Calculated properties

compound	space group	case	theory	result
Na2Mg2BiP	P4mm	-	r2SCAN shifted to the HSE06 gap+SOC	RI at 589 nm (polarization ⊥ c) 3.51; n_c(589 nm) 3.31
Na2MgCuH5	Cmc2_1	-	DFT (r2SCAN)	hole effective mass along the a axis 0.64 m₀; c-axis hole mass m_h,c 1.9 m₀; m*_h,b 7.2 m₀
La2RuIn3	P6_3/mmc	recoil-free γ-ray resonance absorption by ruthenium-99	DFT (r2SCAN)	Ru Mössbauer isomer shift with respect to ruthenium metal -0.56 mm/s; e²qQ for Ru 0.33 mm/s; ruthenium electric field gradient (V_zz) 4.28 ×10²¹ V/m²; η_Q(Ru) 0.00
C16H14CaO8	C2/c	-	r2SCAN+rVV10	valence-band separation E_v1 − E_v2 0.00 eV
Rb3Ti3Te11	P21/c	-	r2SCAN+rVV10	nearest-neighbour Ti–Te distance 2.64 Å; nearest-neighbour Rb–Te distance 3.58 Å
Pd8Sb2P	C2/m	-	DFT (r2SCAN)	average QTAIM charge of Pd -0.15 e; average QTAIM charge of Sb 0.58 e; average QTAIM charge of P 0.08 e
LiBeAsO4	I-4	-	DFT (r2SCAN)	oxygen electric field gradient (V_zz) 13.1 ×10²¹ V/m²; η_Q(O) 0.26; abs(C_Q) for O 8.11 MHz; highest nuclear quadrupole resonance frequency of oxygen 2.40 MHz
KLi4Pd3F12	Im-3	-	DFT (r2SCAN)	interband imaginary permittivity ε″ at 3 eV 0.33; interband imaginary permittivity ε″ at 5 eV 0.90
WRuIr2	Cmcm	-	DFT (r2SCAN)	R(450 nm) 62 %; R(550 nm) 60 %; R(633 nm) 57 %; R(650 nm) 57 %
Sc2Rh5BeB2	P4/mbm	-	DFT (r2SCAN)	interband imaginary permittivity ε″ at 3 eV 15; interband imaginary permittivity ε″ at 5 eV 11
KPF6	R-3	-	DFT (r2SCAN)	conduction-band effective mass 0.62 m₀
RbBa2P5O15	Pc	-	DFT (r2SCAN)	B_0 42 GPa